DFT results

TlH₂N [P2₁/m], biaxially strained by +1% in the (001) plane by rev-vdW-DF2 (remark: doubtful: a label or description may not fit the structure that was computed) → calculated minimum direct band gap 1.002 eV
FeMnSe₃ [P2₁/m] by AM05 → magnetization M 0.81 μB/atom
Ge₃Si₂C [P3m1], biaxially strained by +2% in the (101̄0) plane by DFT-PBEsol → average volume per atom 18.6 Å³ per atom
NiPdIn2 [Pmm2], +0.5% biaxial strain in the (001) plane by r2SCAN+rVV10 → electronic density of states near the Fermi level (within about 0.4 eV) 0.392 states/eV per atom, strain energy E_s 0.553 meV per atom, mean in-plane stress (negative in compression) 0.997 GPa
AgCu₂S₂O₁₀ [C2/m], under an applied pressure of 7.5 GPa by LAK → calculated band gap 0.00 eV
TiCr5Al2 [P-4m2] by OFR2 → ΔH_f -0.03 eV atom⁻¹
C₁₂H₃₂N₂Se₉ [C2] by optB88-vdW → average volume per atom 12.5 Å³ per atom
BaCa₅O₆ [C2/m], +3% (001) biaxial strain, out-of-plane dimension fixed by DFT-HSE06 (remark: doubtful: two programs disagree under PBEsol) → strain energy E_s 18.86 meV per atom
Mn₄HgS₄Te [Cm] by DFT-PBEsol → calculated band gap 0.00 eV
BaZrPbO₅ [C2/c], biaxially strained by -1% in the (100) plane by MACE-MPA-0 (machine-learned potential) → strain energy E_s 1.982 meV per atom, mean in-plane stress (negative in compression) -1.859 GPa
BaPb3O4 [Cmmm] by r2SCAN+rVV10 (remark: doubtful) → electron effective mass m* 0.17 m₀
Ti₂Co₃Al [R3̄m] by BEEF-vdW → ΔH_f -0.37 eV atom⁻¹
Mn₃Pd₅ [P2/m] by DFT-PBEsol → ΔH_f -0.21 eV atom⁻¹
LuNiPb [P6₃mc] by DFT-r2SCAN → average volume per atom 20.6 Å³ per atom
Zr₂Si [I4/mcm] by HSE12s → electronic density of states near the Fermi level (within about 0.2 eV) 0.296 states/eV per atom
BaVI₄ [P2/m], parallel spins by DFT (LDA) → calculated band gap 0.65 eV